Simulation summary

Si(100)-(2×1) with two F atoms per dimer, one at each end, Al atom (bonded to O and 2 C, and to F of the surface) of intact adsorbed AlMe2(OiPr), coverage 0.85 per nm²
functional: r²SCAN on r²SCAN+rVV10 geometries
remark: at best metastable, as a reacted form is lower
net Bader charge of the aluminum atom in the ground state: 2.35 e
Al Bader charge (core-hole state, incl. hole charge): 2.53 e
adsorbate's uptake of Bader electrons in response to core ionisation (overstates the charge transfer): 0.15

reaction Al(EtCp)Cl2* → AlCl2* + (EtCp)* on Al/Ru-terminated RuAl(110)
functional: harmonic transition-state theory on optB88-vdW//rev-vdW-DF2
remark: the same calculation in rev-vdW-DF2 missed its lab check on barriers
log₁₀(k_−1/s⁻¹), reverse step, per site with θ = 1 for each reacting adsorbate, T = 300 °C: 10.0
log10 of the fraction of gas-phase collisions with the surface that lead to reaction at 300 °C: 0.0